Simulation summary

B6NP5 (P-62m) / DFT-r2SCAN (remark: doubtful: it includes the strain energy of another functional's geometry) / formation energy -0.1 eV per atom
ordered Mg0.2Hg0.6Zn0.2S (R3m) / DFT-PBEsol / formation energy -0.5 eV per atom
IrNb6Sn (Pm-3) / rev-vdW-DF2 / formation energy -0.2 eV per atom
ordered CdBe2S2.5Se0.5 (R3m) / DFT-HSE06 / formation energy -0.9 eV per atom
SrMo2Si2C (P4/mmm) / BLYP / formation energy -0.3 eV per atom
ordered GaTe0.5Se0.5 (Pm) / DFT (LDA) / formation energy -0.4 eV per atom
ordered Mg0.25Cd0.75Se0.75S0.25 (R3m) / r2SCAN+D3(BJ)-ATM / formation energy -1.0 eV per atom
Mo2Te6Ti (C2/m) / BEEF-vdW / formation energy -0.3 eV per atom
BrCs2F (R-3m) / DFT (LDA) (remark: doubtful: it includes the strain energy of another functional's geometry) / formation energy -2.4 eV per atom
PS3Zn (R-3) / DFT (LDA) / formation energy -0.5 eV per atom
CaTaNO2 (I4/mcm) / DFT-PBEsol / formation energy -2.5 eV per atom
Al3AsP2 (P3m1) / rSCAN (remark: doubtful: it includes the strain energy of another functional's geometry) / formation energy -0.7 eV per atom